Computed values

At the r²SCAN+rVV10 level, a Cl atom (in Cl3OW; bonded to W) of reacted WOCl4 (split into Cl3OW (on Ru) and Cl (on Ru)) on bare Ru(0001) (coverage 0.99 per nm²) (remark: other products may be lower) shows a bond length d(Cl-W) of 2.29 Å and a vertical offset Δz from the highest non-H atom of the pre-adsorption surface of 3.8 Å.
According to r²SCAN+rVV10, a Cl atom (in Cl3OW; bonded to W, and to Al and 2 Ru of the surface) of reacted WOCl4 (split into Cl3OW (on Al and Ru) and Cl (on Al and Ru)) on clean RuAl(110) (adsorption density 1.00 nm⁻²) (remark: other products may be lower) has a bond length d(Cl-W) of 2.87 Å, a r(Cl_ads–Al_surf) of 2.41 Å, a shortest adsorbate–surface Cl–Ru distance of 2.55 Å, a longest adsorbate–surface Cl–Ru bond of 2.60 Å and a vertical offset Δz from the highest non-H atom of the pre-adsorption surface of 2.0 Å.